Calculations on O-site N in monoclinic HfO2 (oxygen site having 3 hafnium neighbours, mean distance 2.08 Å, excess of spin-up over spin-down worth 0 μB at charge +1 and 1 μB at charge 0) with HSE06 (remark: one charge is never the lowest (negative U); a lower electronic state was found; from an extrapolated curve; such values missed their lab check) yield a Franck–Condon shift dFC in charge state 0, from the geometry of charge state +1 of 4.26 eV. Calculations on F on N's site in wurtzite GaN (space group P63mc) (net spin 0 μB at charge +2 and 1 μB at charge +1) with r²SCAN (remark: one charge is never the lowest (negative U); from an extrapolated curve; such values missed their lab check) yield a Franck–Condon shift dFC in charge state +1, from the geometry of charge state +2 of 0.89 eV. Calculations on the vacancy–H complex (Va_O–H_i) in beta-Ga2O3 (O site in a shell of 3 Ga, mean radius 1.91 Å, charge states +2 and +1 with net moments of 1 μB and 0 μB respectively, the +1 state being metastable) with r²SCAN (remark: one charge is never the lowest (negative U); the pair isn't bound at some charges; such values missed their lab check) yield a Franck–Condon shift dFC in charge state +2, from the geometry of charge state +1 of 1.18 eV, a S (q = +2, from the q = +1 geometry) of 41, an effective vibrational quantum ħΩ at charge +2 along the generalized coordinate Q between charge states +2 and +1 of 24 meV, a Franck–Condon shift dFC in charge state +1, from the geometry of charge state +2 of 1.13 eV, a S (q = +1, from the q = +2 geometry) of 37 and an effective vibrational quantum ħΩ at charge +1 along the generalized coordinate Q between charge states +2 and +1 of 25 meV. With r²SCAN, we obtain for substitutional Rh in diamond cubic Si (net spin moment: 0 μB for charge +1, 1 μB for charge 0) (remark: such values missed their lab check) a Franck–Condon shift dFC in charge state +1, from the geometry of charge state 0 of 0.14 eV, a S (q = +1, from the q = 0 geometry) of 8.6, an effective vibrational quantum ħΩ at charge +1 along the generalized coordinate Q between charge states +1 and 0 of 17 meV, a Franck–Condon shift dFC in charge state 0, from the geometry of charge state +1 of 0.08 eV, a S (q = 0, from the q = +1 geometry) of 5.0 and an effective vibrational quantum ħΩ at charge 0 along the generalized coordinate Q between charge states +1 and 0 of 16 meV.